Computed values

| compound | symmetry | case | theory | remark | principal ²⁷Al hyperfine value (smallest in size) [MHz] | principal ²⁷Al hyperfine value (middle in size) [MHz] | principal ²⁷Al hyperfine value (largest in size) [MHz] |
|---|---|---|---|---|---|---|---|
| alpha-Al2O3 | #167 | Ir_{i} center, charge -2, spin 1/2, about C1 symmetry, nucleus: Al with 4 O at 1.76 to 1.90 Å and 1 Ir at 2.25 Å, 2.25 Å from the atom with the most spin | HSE06 | a lower, rearranged state exists; the isotropic part lacks core polarization | -4.37 | -7.60 | -8.32 |
| h-BN | #194 | O_{N}–Al_{B} pair, at the measured lattice, charge 0, spin 1/2, about Cs symmetry, nucleus: Al with 3 N at 1.78 to 2.26 Å and 1 O at 1.88 Å, part of the defect, 2.34 Å from the atom with the most spin | HSE06 | the isotropic part lacks core polarization | 478 | 482 | 573 |
| AlN | - | H_{i}–Ti_{Al} pair, charge -1, spin 1/2, about Cs symmetry, nucleus: Al with 4 N at 1.86 to 1.90 Å, 3.13 Å from the atom with the most spin | HSE06 | the isotropic part lacks core polarization | 16.8 | 17.7 | 19.3 |
| m-HfO2 | - | Y_{Hf}–Al_{Hf} pair, charge -1, spin 1/2, about C1 symmetry, nucleus: Al with 6 O at 1.85 to 2.16 Å, part of the defect, 1.88 Å from the atom with the most spin | HSE06 | this charge is never the stable one; the isotropic part lacks core polarization | -11.5 | -13.6 | -14.2 |
| HfZrO4 | Pc | Al on Hf's site next to Al on Hf's site, polar orthorhombic phase, Hf and Zr in alternate (001) planes, charge -1, spin 1/2, about C1 symmetry, nucleus: Al with 5 O at 1.86 to 2.21 Å, part of the defect, 2.75 Å from the atom with the most spin | HSE06 | this charge is never the stable one; the isotropic part lacks core polarization | -3.14 | -4.83 | -4.95 |
| beta-Ga2O3 | - | Zn_{Ga}–Al_{Ga} pair, charge +1, spin 1, on the Ga site with 4 O at a mean 1.84 Å and the Ga site with 6 O at a mean 2.00 Å, about C1 symmetry, nucleus: Al with 6 O at 1.87 to 1.99 Å, part of the defect, 1.97 Å from the atom with the most spin | HSE06 | the isotropic part lacks core polarization | -7.18 | -8.52 | -8.84 |